A surface Co atom (bonded to 9 Co, and to C and O of the adsorbate; 0.1 Å above the adsorbate-free surface's top heavy atom) beside intact adsorbed butanal on bare Co(0001) (coverage 1.19 per nm²) was studied in PBEsol ΔSCF on r2SCAN+rVV10 geometries (remark: its lab check passed, but had no case like this; about the mean of a spin-split line), where its Co 2p3/2 binding energy shift relative to the substrate peak equals -0.02 eV.